Simulation summary

r2SCAN+rVV10 run on isolated slab with 8 metal-atom layers built from bulk P21/c ZrO2 in the (011) orientation, biaxially strained by -1.5%, no adsorbates (remark: not checked against measurements) finished: mean Bader charge of the cations in cation layer 1, counted inward from the surface and averaged over the two faces = 2.59 e, mean Bader charge of the cations in cation layer 2, counted inward from the surface and averaged over the two faces = 2.64 e, mean Bader charge of the cations in cation layer 3, counted inward from the surface and averaged over the two faces = 2.67 e, mean Bader charge of the cations in cation layer 4, counted inward from the surface and averaged over the two faces = 2.67 e
r2SCAN run on wurtzite-structure GaN with 16.7% of its cation sites occupied by Sc, (0001) film, -2% biaxial strain, Ga40Sc8N48 SQS cell, homogeneous polarization switching via the h-BN-like structure (remark: the same calculation in r2SCAN+rVV10 missed its lab check; real films switch at far lower fields) finished: Ec (intrinsic, max. path slope, forward) = 44.3 MV/cm, intrinsic coercive field from the maximum slope of the switching path, backward = 43.9 MV/cm
r2SCAN+rVV10 run on H2S adsorption on Si(100)-2×1 with a single Br on each atom of every dimer, molecular adsorption, coverage 0.85 nm⁻² finished: Q_Bader(adsorbate), net = 0.01 e, vacuum level shift upon adsorption = 0.16 eV
r2SCAN ΔSCF on r2SCAN+rVV10 geometries run on Ir(111) with a quarter monolayer of O adsorbed at fcc hollows in a (2×2) pattern, F atom (bonded to B, and to Ir of the surface) of intact adsorbed BF3, adsorbate coverage of 0.98 per nm² (remark: not checked against measurements; a bond of the surface opens) finished: ΔEB(F 1s) relative to B-bonded F in BF3 gas with the surface's pre-adsorption work function added = -4.76 eV, F 1s CLS in the initial-state approximation, relative to F bonded to B in gas-phase BF3, after addition of the adsorbate-free slab's work function = -0.71 eV, final-state effect on the F 1s core-electron binding energy shift from F bonded to B in gaseous BF3, with energy scales aligned by adding the adsorbate-free surface's work function = -4.05 eV